DFT results

## ZrCl<sub>4</sub> adsorbed on the clean Si-Co-Si-terminated CoSi<sub>2</sub>(111) surface, associative (non-dissociative) adsorption at 0.91 nm⁻²
vdW-DF2 results
remark: at best metastable, as a reacted form is lower in r2SCAN+rVV10
shortest Zr-Co bond length between adsorbate and surface: 2.80 Å